crystal  symmetry  system  method  remark  result
SrGaAl$_3$O$_7$  C2/c  randomly substituted solid solution  HSE06  -  calculated band gap with SOC 5.19 eV; calculated bandgap bowing coefficient b 0.34 eV
(2 1 $\bar{3}$) triclinic Gd$_4$Zr$_3$O$_{12}$ surface  P1  top layer Gd$_4$Zr$_3$O$_9$, then 3 O, from the bulk band edges  HSE06  -  EA 0.84 eV
Al2Si2O7  C2/c  Nd on Al's site  r2SCAN with HSE06 band edges  further charges may be stable  zero-phonon line (ZPL) for electron capture at q = +1 5.44 eV; reorganization energy for electron capture by the q = +1 defect 1.70 eV; average vibrational quantum for electron capture by a centre of charge +1 75 meV; classical barrier for electron capture by multiphonon emission at a center of charge +1 2.04 eV; vertical emission energy for radiative electron capture by the +1 state 3.73 eV; spectral width of the emission at T = 300 K (e⁻ capture, initial q = +1) 0.89 eV
monoclinic La$_2$Zr$_2$O$_7$  C2/m  antisite zirconium on the lanthanum sublattice  r2SCAN with HSE06 band edges  further charges may be stable  zero-phonon line energy E$_{ZPL}$ for capture of a hole by the defect with charge 0 4.85 eV; relaxation energy for hole capture in charge state 0 1.06 eV; mean energy of the phonons coupled to hole capture by a centre of charge 0 70 meV; lower bound on the Huang–Rhys factor S for hole capture in charge state 0 15.2; classical barrier for nonradiative hole capture in charge state 0 3.39 eV; emission peak energy for radiative hole capture in charge state 0 3.79 eV